Calculated properties

| Crystal | Space group | System | Method | Remark | Result |
|---|---|---|---|---|---|
| elemental silicon (Si) | - | H–Zn complex (H_i–Zn_Si), charge 0, spin 1/2, about C1 symmetry, nucleus: Si with 3 Si at 2.32 to 2.36 Å and 1 Zn at 2.37 Å, 4.0 Å from the atom with the most spin | HSE06 | probably depends on the cell's size | net unpaired spin inside the atomic Voronoi polyhedron 0.133 electrons; integrated s spin density inside the atomic PAW sphere 0.005 electrons; l = 1 component of the spin population in the atom's PAW sphere 0.057 electrons; atomic d spin population ρd (PAW sphere) 0.002 electrons |
| indium gallium zinc oxide (InGaZnO4) | P2/m | vacancy–W complex (V_Zn–W_In), Ga and Zn ordered in rows, charge +2, spin 1/2, on the In site with 6 O at a mean 2.19 Å, about C1 symmetry, nucleus: W with 7 O at 1.80 to 2.38 Å, part of the defect, 4.26 Å from the atom with the most spin | DD-PBE0 on HSE06 geometries | not fully relaxed | net unpaired spin inside the atomic Voronoi polyhedron 0.000 electrons |
| sinoite (disilicon dinitride oxide) | - | Fe-on-Si substitution (Fe_Si), charge -2, spin 2, about C1 symmetry, nucleus: Fe with 1 O at 1.88 Å and 3 N at 1.98 Å, part of the defect and with the most spin | r2SCAN on HSE06 geometries | - | net unpaired spin inside the atomic Voronoi polyhedron 3.542 electrons |
| monoclinic zirconium(IV) oxide | - | O-site vacancy (V_O), charge -1, spin 1/2, on the O site with 4 Zr at a mean 2.21 Å, about C1 symmetry, nucleus: Zr with 6 O at 2.11 to 2.22 Å, 3.31 Å from the atom with the most spin | r2SCAN on HSE06 geometries | - | net unpaired spin inside the atomic Voronoi polyhedron 0.184 electrons |
| zinc-blende carborundum | - | vacancy–O complex (V_Si–O_C), 3C polytype, charge 0, spin 1, about C3v symmetry, nucleus: Si with 4 C at 1.83 to 1.91 Å, 1.83 Å from the atom with the most spin, mean of 6 alike | HSE06 | - | net unpaired spin inside the atomic Voronoi polyhedron 0.009 electrons; integrated s spin density inside the atomic PAW sphere -0.002 electrons; l = 1 component of the spin population in the atom's PAW sphere -0.004 electrons; atomic d spin population ρd (PAW sphere) 0.009 electrons |
| diamond (carbon) | - | Cl on a lattice site (Cl_C), charge -1, spin 1, about C2v symmetry, nucleus: C with 4 C at 1.53 to 1.56 Å, 2.56 Å from the atom with the most spin, mean of 4 alike | r2SCAN on HSE06 geometries | - | net unpaired spin inside the atomic Voronoi polyhedron 0.012 electrons |
| m-hafnium(IV) oxide | - | vacancy–La complex (V_O–La_Hf), charge -2, spin 1/2, on the O site with 3 Hf at a mean 2.08 Å, about C1 symmetry, nucleus: Hf with 6 O at 2.13 to 2.44 Å, with the most spin | HSE06 | - | net unpaired spin inside the atomic Voronoi polyhedron 0.380 electrons; integrated s spin density inside the atomic PAW sphere 0.004 electrons; l = 1 component of the spin population in the atom's PAW sphere 0.006 electrons; atomic d spin population ρd (PAW sphere) 0.256 electrons |
| gallium monoarsenide (GaAs) | - | vacancy–N complex (V_As–N_As), charge 0, spin 1/2, about C1 symmetry, nucleus: Ga with 3 As at 2.49 to 2.60 Å and 1 Ga at 2.90 Å, 4.12 Å from the atom with the most spin | HSE06 | this charge is never the stable one | net unpaired spin inside the atomic Voronoi polyhedron 0.042 electrons; integrated s spin density inside the atomic PAW sphere 0.019 electrons; l = 1 component of the spin population in the atom's PAW sphere 0.016 electrons; atomic d spin population ρd (PAW sphere) 0.001 electrons |
| hafnium(IV) silicate (HfSiO4) | I41/amd | oxygen divacancy (V_O–V_O), charge -1, spin 1/2, about C1 symmetry, nucleus: Si with 3 O at 1.69 to 1.70 Å, 3.02 Å from the atom with the most spin | DD-PBE0 on HSE06 geometries | this charge is never the stable one | net unpaired spin inside the atomic Voronoi polyhedron 0.089 electrons |
| beta-trisilicon tetranitride | - | C–Al complex (C_Si–Al_Si), charge 0, spin 1/2, about C1 symmetry, nucleus: Si with 4 N at 1.72 to 1.74 Å, 1.72 Å from the atom with the most spin, the higher in isotropic coupling's size of 2 such | DD-PBE0 on HSE06 geometries | - | net unpaired spin inside the atomic Voronoi polyhedron 0.008 electrons |
| hafnium zirconate (HfZrO4) | Pc | vacancy–Al complex (V_O–Al_Hf), polar orthorhombic phase, Hf and Zr in alternate (001) planes, charge 0, spin 1/2, on the O site with 2 Hf and 2 Zr at a mean 2.19 Å, about C1 symmetry, nucleus: Zr with 6 O at 2.04 to 2.28 Å, 3.45 Å from the atom with the most spin | DD-PBE0 on HSE06 geometries | - | net unpaired spin inside the atomic Voronoi polyhedron 0.158 electrons |
| zinc-blende InP | F-43m | interstitial P, charge 0, spin 1/2, about Cs symmetry, nucleus: P with 4 In at 2.55 to 2.58 Å, 3.4 Å from the atom with the most spin, mean of 2 alike | HSE06 | - | net unpaired spin inside the atomic Voronoi polyhedron 0.021 electrons; integrated s spin density inside the atomic PAW sphere 0.004 electrons; l = 1 component of the spin population in the atom's PAW sphere 0.009 electrons |
| hexagonal La2O3 | P-3m1 | vacancy of O next to a vacancy of O, charge -2, spin 1, on the O site with 6 La at a mean 2.73 Å and the O site with 4 La at a mean 2.39 Å, about Cs symmetry, nucleus: La with 6 O at 2.35 to 2.77 Å, 3.74 Å from the atom with the most spin | PBEsol on HSE06 geometries | - | net unpaired spin inside the atomic Voronoi polyhedron 0.097 electrons |
| zircon (ZrSiO4) | - | Zr-site vacancy (V_Zr), charge +1, spin 1/2, about C1 symmetry, nucleus: Zr with 8 O at 2.00 to 2.38 Å, 2.38 Å from the atom with the most spin | HSE06 | the state is in doubt | net unpaired spin inside the atomic Voronoi polyhedron -0.009 electrons; integrated s spin density inside the atomic PAW sphere -0.002 electrons; l = 1 component of the spin population in the atom's PAW sphere -0.001 electrons; atomic d spin population ρd (PAW sphere) -0.006 electrons |
| low quartz (silicon(IV) oxide) | - | B–B complex (B_Si–B_Si), charge -1, spin 1/2, about C1 symmetry, nucleus: Si with 4 O at 1.59 to 1.63 Å, 3.42 Å from the atom with the most spin | DD-PBE0 on HSE06 geometries | - | net unpaired spin inside the atomic Voronoi polyhedron 0.000 electrons |
| beta-gallium sesquioxide | - | N–F complex (N_O–F_O), charge +1, spin 1/2, on the O site with 3 Ga at a mean 1.91 Å and the O site with 3 Ga at a mean 1.87 Å, about C1 symmetry, nucleus: F with 2 Ga at 1.92 to 2.17 Å, part of the defect, 2.89 Å from the atom with the most spin | PBEsol on HSE06 geometries | - | net unpaired spin inside the atomic Voronoi polyhedron 0.002 electrons |
| zinc monoxide (ZnO) | - | Sn-on-Zn substitution (Sn_Zn), charge +1, spin 1/2, about C3v symmetry, nucleus: Sn with 4 O at 2.01 to 2.02 Å, part of the defect and with the most spin | DD-PBE0 on HSE06 geometries | probably depends on the cell's size | net unpaired spin inside the atomic Voronoi polyhedron 0.169 electrons |